{"compound": "K2HgCl4", "space_group": "C2/m", "method": "SOGGA", "remark": "doubtful: it includes the strain energy of another functional's geometry", "ΔH_f [eV per atom]": -1.4}